* Ni₄TiHf₂Sb₄ in #121, electrons: r²SCAN with spin–orbit coupling (remark: The undoped crystal's own electrons and holes change the coefficient by 10 μV/K or more up to 10¹⁸ per cm³ at 600 K and up to 10¹⁹ at 900 K, and the second set's often at heavier doping and lower temperature too. Those values hang on the gap, and on giving electrons and holes the same relaxation time. HSE06 gives these bands a gap of 0.73 eV) Seebeck coefficient at 600 K (doping 1e+18 per cm³) -516 μV/K, Seebeck coefficient at 600 K (doping 1e+19 per cm³) -492 μV/K, Seebeck coefficient at 600 K (doping 1e+20 per cm³) -300 μV/K, Seebeck coefficient at 600 K (doping 1e+21 per cm³) -131 μV/K
* SrScO(AsO4) in C2/c: r²SCAN static permittivity 13.7
* MnCaOSe in #36, evaluated at temperature T = 300 K: r²SCAN cubic forces at classical thermal displacements percent of harmonic 23, four phonon percent of heat carrying phonons scattering 12, tunnelling percent of conductivity 3
* Cu₂CsICl₂ in #11, holes: r²SCAN with spin–orbit coupling Seebeck coefficient at 300 K (doping 1e+18 per cm³) 652 μV/K, Seebeck coefficient at 300 K (doping 1e+19 per cm³) 454 μV/K, Seebeck coefficient at 300 K (doping 1e+20 per cm³) 259 μV/K, Seebeck coefficient at 300 K (doping 1e+21 per cm³) 77 μV/K
* Mg4MnO5 in C2/m, at 300 K: r²SCAN+U cubic forces at classical thermal displacements percent of harmonic 13, four phonon percent of heat carrying phonons scattering 7, tunnelling percent of conductivity 4
* MoBa₂O₅ in #1: r²SCAN (remark: signs depend on the cell's orientation) ions' part of the Pockels coefficient (r62) -0.91 pm/V, ions' part of the Pockels coefficient (r53) -0.44 pm/V, ions' part of the Pockels coefficient (r21) 0.20 pm/V, ions' part of the Pockels coefficient (r11) -0.17 pm/V, ions' part of the Pockels coefficient (r41) -0.03 pm/V, ions' part of the Pockels coefficient (r52) 0.14 pm/V
* HgMgSe₂ in #8: r²SCAN with spin–orbit coupling (remark: The undoped crystal's own electrons and holes change the coefficient by 10 μV/K or more up to 10¹⁸ per cm³ at 900 K, and the second set's often at heavier doping and lower temperature too. Those values hang on the gap, and on giving electrons and holes the same relaxation time. r2SCAN usually makes a gap too narrow. HSE06 gives these bands a gap of 1.43 eV) undoped conductivity over relaxation time (600 K) 0.00024 ×10¹⁸ per Ω m s, undoped conductivity over relaxation time (900 K) 0.012 ×10¹⁸ per Ω m s
* AlCdSbTe in #160: r²SCAN with spin–orbit coupling undoped conductivity over relaxation time (900 K) 0.0012 ×10¹⁸ per Ω m s
* Y2FeCrO6 in P21/c, at 600 K: r²SCAN+U frequency below which heat is carried (50%) 69 cm-1, frequency below which heat is carried (90%) 233 cm-1
* Ba₄MgC₄N₈F₂ in #14: r²SCAN volume 15.1 Å³/atom
* ZrGaLaO₅ in #15: r²SCAN (remark: has imaginary modes; without LO-TO splitting) top optical phonon 800 cm-1
* BaSe₂ in #15, electrons: HSE06 with spin–orbit coupling Seebeck coefficient at 300 K (doping 1e+18 per cm³) -603 μV/K, Seebeck coefficient at 300 K (doping 1e+19 per cm³) -413 μV/K, Seebeck coefficient at 300 K (doping 1e+20 per cm³) -247 μV/K, Seebeck coefficient at 300 K (doping 1e+21 per cm³) -76 μV/K